DFT results

gaseous SiCl3(hmds), name: (bis(trimethylsilyl)amino)trichlorosilane
functional: ωB97X-D3(BJ)
center-to-ligand Si-Cl separation: 2.040 angstrom
center-to-ligand Si-N separation: 1.682 angstrom
smallest Cl-Si-Cl angle (at the central atom): 105 degrees
largest Cl-Si-Cl angle (at the central atom): 107 degrees
smallest Cl-Si-N angle (at the central atom): 112 degrees
largest Cl-Si-N angle (at the central atom): 114 degrees

transition state for the insertion reaction SiCl(CH3)3 + SiF2 → CH3Si(CH3)2SiClF2 in the gas phase, singlet path
functional: ωB97X-D3(BJ)
breaking Si–Cl bond length: 2.42 angstrom
MBO(Si–Cl) for the breaking bond: 0.54
length of the forming Si–Si bond: 2.59 angstrom
Mayer bond order (MBO) of the Si–Si bond being formed: 0.64
length of the developing silicon–chlorine bond: 2.29 angstrom
Mayer bond order (MBO) of the Si–Cl bond being formed: 0.69

transition state of the gas-phase ligand metathesis of RuCl4 with SiH2I2 yielding RuCl3I and SiH2ClI, singlet path
functional: ωB97X-D3(BJ)
length of the developing silicon–chlorine bond: 2.30 angstrom
Mayer bond order (MBO) of the Si–Cl bond being formed: 0.65

transition state of the gas-phase ligand metathesis of CoCl2 with SiH(CH3)3 yielding CoHCl and SiCl(CH3)3, quartet path
functional: ωB97X-D3(BJ)
length of the developing silicon–chlorine bond: 2.47 angstrom
Mayer bond order (MBO) of the Si–Cl bond being formed: 0.49